Compound; Space group; Case; Functional; Remark; Result
gas-phase ion-pair formation e⁻ + nHexNH2 → CH3CH2CH2CH2CH2CH2NH⁺ (rearranged) + H⁻ + e⁻; -; parent molecule: hexylamine; CCSD(T)//ωB97X-D3(BJ); not checked against measurements; minimum energy thermochemically required for the reaction at 0 K 8.66 eV
K_i in amorphous Si2N2O; -; Fermi level at mid-gap; r2SCAN+rVV10 on r2SCAN geometries; "not checked against measurements; a learned potential made the glass; the guest binds to a flaw of the glass in some cells"; q of the most stable charge state 1 e
copper; Fm-3m, No. 225; free-standing (110) slab, 0.76 nm thick,, 6 atomic layers, with 5.5 F atoms/nm² adsorbed in an ordered layer on the top face, 300 K, current along [1-10], by projection on atomic spheres; r²SCAN; -; layer-resolved ballistic conductance fraction (layer 6 from the top) 15.8 %
4H-SiC; P63mc; Ga on C's site, 4H polytype, hexagonal (h) C site, charge +1, 2 unpaired electrons, no free-carrier scattering, 1e20 defects/cm³, averaged over directions; PBEsol (partly with r2SCAN force constants) + T-matrix and Boltzmann transport; "the same calculation in r2SCAN missed its lab check on dopants that give free carriers; leaves out scattering by the defect's spin or reorientation; from a small supercell, whose images affect the defect strongly; sensitive to a small gap between the defect's levels"; lattice thermal conductivity at room temperature with defect scattering from the mass difference only 198 W/(m K)
indium gallium zinc oxide; P2/m, No. 10; point defect N(O), Ga and Zn ordered in rows, charge +1, spin 1, on the O site with 2 Ga and 2 Zn at a mean 1.99 Å, about Cs symmetry, nucleus: Zn with 3 O at 1.95 to 1.97 Å and 1 N at 2.04 Å, 2.04 Å from the atom with the most spin, mean of 2 alike; PBEsol on HSE06 geometries; "this charge is never the stable one; the isotropic part lacks core polarization"; "isotropic part of the zinc-67 hyperfine coupling -13.2 MHz; Zn-67 anisotropic HFCC A_dip (A∥ = A_iso + 2A_dip) 3.71 MHz"
a-InGaZnO (In:Ga:Zn = 1:2:1); -; O atom (bonded to 1 In, 1 Ga and 1 Zn at 1.86 to 2.15 Å), defect-free, quenched sample 1; HSE06 on r2SCAN geometries; "such values missed their lab check; a learned potential made the glass"; NQCC C_Q for ¹⁷O 5.94 MHz
gallium monoarsenide; -; point defect Zr(Ga), charge +1, no free-carrier scattering; HSE06 (partly with r2SCAN force constants) + T-matrix and Boltzmann transport; "the same calculation in r2SCAN missed its lab check on dopants that give free carriers; the defect's scattering is probably a little low; from a small supercell, whose images affect the defect strongly"; "defect density required to reduce the lattice thermal conductivity by 10% at room temperature 7.8e+18 cm^-3; defect density required to reduce the lattice thermal conductivity by 50% at room temperature 1.3e+20 cm^-3"
8-formula-unit BaZrO3 perovskite supercell with 6 Ca substituted for Ba; -; one quasi-random cell, stress-free, space group P42mc; HSE06 on r2SCAN+rVV10 geometries; not checked against measurements; calculated VBM–CBM gap 5.3 eV
SiGe (F-43m) with Sb replacing 3.12% of the Si atoms (7.3×10²⁰ cm⁻³); -; ordered alloy, periodic array of neutral dopants, at the undoped r2SCAN lattice, no spin-orbit coupling; r²SCAN; not checked against measurements; "v_doped/v_undoped (band velocity at the Fermi surface, supercell folding corrected) 0.99; spectral weight of the unfolded band at the Fermi surface 92 %; Sb character of the band at the Fermi surface 5.6 %; host band weight on the substitution site before doping (at the Fermi surface) 1.5 %"
splitting of Al(C2H5)3* into Al(C2H5)2* + C2H5* on the mixed aluminum/nickel-terminated NiAl(110) surface; -; -; rev-vdW-DF2; -; "breaking Al-C bond distance at the TS 3.17 Å; rigid-slab imaginary frequency at the first-order saddle point, given as a positive number 55 1/cm; net Bader charge of the adsorbate at the transition state 0.15 e; ZPE correction to E_a,fwd -0.03 eV"
an adlayer of atomic O on Si-terminated ZrSi2(021) (axes c < a < b); -; 0.92 nm² cell; rev-vdW-DF2; "not checked against measurements; the surface itself rearranges; may be far too high, as forms that rebuild the surface were set aside"; "integral formation energy per adsorbate at 15.3 nm⁻², referred to gaseous O2 -3.81 eV; integral formation energy per adsorbate at 17.5 nm⁻², referred to gaseous O2 -3.81 eV"
surface-bound Al(CH3CH(CH3)O)Cl2 on the (110) facet of gamma-phase TiAl terminated by aluminum atoms; -; -; detailed balance with unit sticking on rev-vdW-DF2; this method missed its lab check on binding energies; "log10 k_des(200 °C) in s⁻¹ -8.7; log10 k_des(300 °C) in s⁻¹ -4.0; log10 k_des(400 °C) in s⁻¹ -0.8"